Calculated properties

Task: estimate the transition-state theory on ωB97M-V//r2SCAN+rVV10 result for the ligand transfer O* + COF2 → O-COF* + F*, which hands F to a top Zn atom (originally bonded to 3 O) on clean (10-10)-oriented slab of wurtzite ZnO (lateral cell area of 1.34 nm²) (remark: not checked against measurements).
Answer: log10 of the rate constant of crossing the barrier in s⁻¹ (from the adsorbed state, 150 °C) 10.4, log10 of the rate constant of crossing the barrier in s⁻¹ (from the adsorbed state, 250 °C) 10.8 and log10 of the rate constant of crossing the barrier in s⁻¹ (from the adsorbed state, 350 °C) 11.1

Q: What does PBE0-D3(BJ)//ωB97X-D3(BJ) give for the gas-phase dissociative electron attachment e⁻ + SiFI → SiI⁻ + F (remark: not checked against measurements)?
A: The thermochemical threshold energy at 0 K is 4.36 eV.

Q: What does r2SCAN+rVV10 give for P42/nmc tetragonal ZrO2, Zn on 3.12% of cation sites, compensating O vacancies on 1.56% of O sites (coherent with the (111) plane of the polar phase at +2% biaxial strain, in its own most stable orientation, one SQS supercell (Zr31ZnO63)) (remark: not checked against measurements; the tetragonal cell is distorted, and is tetragonal only on average)?
A: The calculated band gap (counting any defect levels) is 4.28 eV.

Task: estimate the optB86b-vdW on r2SCAN geometries result for vacancy-assisted lithium migration in iridium in Fm-3m, #225 (Ir-site substitutional–vacancy pair, vacancy also on the Ir site) (remark: the same calculation in r2SCAN missed its lab check on differences between solutes).
Answer: activation energy of diffusion with equilibrium vacancies 4.13 eV and activation energy of diffusion at a fixed vacancy concentration 2.38 eV

Task: estimate the detailed balance with unit sticking on rev-vdW-DF2 result for adsorbed CH2C(OH)CHCO on Pt(111) (remark: this method missed its lab check on binding energies).
Answer: log10 of the desorption rate constant in s⁻¹ (200 °C) -11.0, log10 of the desorption rate constant in s⁻¹ (300 °C) -5.7 and log10 of the desorption rate constant in s⁻¹ (400 °C) -2.0

Q: What does DFT (PBEsol) give for hafnium dioxide in P21/c, #14 (baddeleyite cell with a < b < c and β = 100°, uniaxially strained normal to the (010) plane at fixed in-plane lattice parameters)?
A: The true tensile stress (at 12% tensile strain) is 20.3 GPa.

Q: What does DFT (PBEsol) give for La:ZrO2, monoclinic P21/c, with La on 6.25% of cation sites, compensating V_O on 1.56% and uncompensated V_O on 1.56% of O sites (fully relaxed Zr30La2O62 supercell, one special quasi-random structure) (remark: not checked against measurements)?
A: The shortest edge of the pseudocubic cell is 5.140 Å, the middle edge of the pseudocubic cell is 5.240 Å and the longest edge of the pseudocubic cell is 5.306 Å.

Q: What does hybrid DFT (HSE06) give for a near-interface O vacancy in a-Al2O3/β-Ga2O3(-201) (6.0 Å into the β-Ga2O3 from interface 1, total charge +1, reaction: H in the O vacancy → the vacancy + H on a nearby anion) (remark: one path at one site in one model; not checked against measurements)?
A: The forward barrier is 1.83 eV, the reverse barrier is 0.75 eV and the reaction energy (final less initial state) is 1.09 eV.

Q: What does transition-state theory on optB88-vdW//r2SCAN+rVV10 give for the reaction O-[C3H9Si]* + HfCl4 → O-HfCl3* + [C3H9Si]Cl at a full inhibitor layer of (dimethylamino)trimethylsilane (bound by SiMe3(NMe2) + H* → SiC3H9* + C2H7N; 3.4 per nm²) on OH-terminated amorphous InGaZnO4 (6.9 OH nm⁻²) (surface cell area 1.16 nm², p = 10 Pa) (remark: not checked against measurements; one patch of a glass that a learned potential made; the slab has a lower form; with estimated vibrations)?
A: The log10 of the net rate per site in s⁻¹, ignoring competing reactions (150 °C) is -20.2, the log10 of the net rate per site in s⁻¹, ignoring competing reactions (250 °C) is -16.7 and the log10 of the net rate per site in s⁻¹, ignoring competing reactions (350 °C) is -14.3.

Q: What does DFT (r2SCAN) give for an O atom (bonded to 4 In; 3.26 Å from the defect) (the lower in coupling of 2 such) at interstitial H (charge -1; as H on metal; nearest metals In at 1.8 Å, In at 1.9 Å, Ga at 2.8 Å, Ga at 3.0 Å and Ga at 3.7 Å) in amorphous In-Ga oxide (In:Ga = 3:1) (remark: such values missed their lab check; a learned potential made the glass; usually not the lowest form at this charge)?
A: The quadrupole coupling C_Q of ¹⁷O is 1.53 MHz and the field-gradient asymmetry η is 0.40.

Q: What does DFT (r2SCAN) give for Ti at the Rh(111)/TiN(111) coincidence interface with N-terminated TiN (energetically preferred site, 1.00 nm² of interface per solute atom, 16:13 surface cells matched at 13.9°, mismatch strain of -0.4% and -0.4% taken up by TiN) (remark: an idealized interface, with no sites tried inside the TiN)?
A: The shortest Ti-N distance from the solute is 2.04 Å, the shortest Ti-Rh distance from the solute is 2.59 Å, the Bader charge of the Ti solute is 1.71 e and the Voronoi volume of the Ti solute is 12.2 Å³.

Task: estimate the harmonic transition-state theory on rev-vdW-DF2 result for the surface reaction SiF2I_ads → SiFI_ads + F_ads on NiSi(111), Ni/Si termination (remark: this method missed its lab check on barriers; the surface itself rearranges; an adsorbate has partly split).
Answer: log10 of the backward rate constant in s⁻¹ (300 °C, per site at unit coverages) 1.7